When the gas-phase protolysis SiCl2(OH)2 + H2O → SiCl(OH)3 + HCl is calculated with transition-state theory with Eckart tunneling on ωB97M-V//ωB97X-D3(BJ) (remark: this method missed its lab check on rates; part of the path wasn't followed, so the barrier may be higher), the log10 of the reaction efficiency k/k_coll at 100 °C in the high-pressure limit is -12.4, the log10 of the reaction efficiency k/k_coll at 200 °C in the high-pressure limit is -10.9, the log10 of the reaction efficiency k/k_coll at 300 °C in the high-pressure limit is -9.9 and the log10 of the reaction efficiency k/k_coll at 400 °C in the high-pressure limit is -9.2.
We ran transition-state theory with Eckart tunneling on ωB97M-V//ωB97X-D3(BJ) on the oxidative addition reaction RhH(CO)3 + CH3OH → RhH2(CH3O)(CO)3 in the gas phase (remark: this method missed its lab check on rates; may be far slower at low pressure) and found that its log10 of the reaction efficiency k/k_coll at 100 °C in the high-pressure limit is -26.1, its log10 of the reaction efficiency k/k_coll at 200 °C in the high-pressure limit is -21.8, its log10 of the reaction efficiency k/k_coll at 300 °C in the high-pressure limit is -18.9 and its log10 of the reaction efficiency k/k_coll at 400 °C in the high-pressure limit is -16.8.